Simulation summary

Li2InAsS4 [Imma] by r²SCAN => distance between the nearest arsenic and sulfur atoms 2.59 Å, distance between the nearest indium and sulfur atoms 2.62 Å, distance between the nearest lithium and sulfur atoms 2.63 Å